Within LDA, Co impurity at the hcp Ru (11-22)[1-100] symmetric tilt GB (substituting for Ru, 1.06 solute atoms per nm²) (remark: the functionals differ on the solute's moment) is found to have a Co solute magnetic moment of 0.00 μ_B. Within PBEsol, Co at the Σ5 (210)[001] symmetric tilt grain boundary in fcc Rh (substituting for Rh, 3.1 solute atoms per nm²) is found to have a Co solute magnetic moment of 1.64 μ_B. substitutional Co on Ru sites at the Σ3 (111)[1-10] STGB in CsCl-structured RuAl (3.24 solute atoms per nm²) was studied in LDA (remark: the functionals differ on the solute's moment), where its Co solute magnetic moment equals 0.00 μ_B. Within r2SCAN, substitutional Co on Ni sites at the Σ3 (112)[1-10] STGB in CsCl-structured NiAl (2.49 solute atoms per nm²) (remark: the solute's site lies off the boundary plane; the functionals differ on the solute's moment) is found to have a Co solute magnetic moment of 1.11 μ_B. Within PBEsol, the Co-decorated Σ9 (221)[1-10] symmetric tilt grain boundary in fcc Cu (substituting for Cu, 5.21 solute atoms per nm²) (remark: the solute's site lies off the boundary plane) is found to have a Co solute magnetic moment of 1.38 μ_B. the cobalt-containing Σ = 7 (321)[-111] symmetrical tilt boundary in body-centred cubic W (substituting for W, 5.32 solute atoms per nm²) was studied in r2SCAN (remark: the solute changed the boundary's structure; the functionals differ on the solute's moment), where its Co solute magnetic moment equals 0.86 μ_B. Within PBEsol, Co substituting for Si at the Σ3 (112)[1-10] symmetric tilt grain boundary in fluorite CoSi2 (0.96 solute atoms per nm²) (remark: the functionals differ on the solute's moment) is found to have a Co solute magnetic moment of 0.77 μ_B. Within PBEsol, Co-doped Σ5 (210)[001] symmetric tilt grain boundary in fcc Ir (substituting for Ir, 3.03 solute atoms per nm²) is found to have a Co solute magnetic moment of 1.34 μ_B.